When In2LuAlSe4S2 (P1) is calculated with r2SCAN+SOC, the energy of mixing from In2LuAlS6 and In2LuAlSe6 in the R3 structure is 8.742 meV/atom.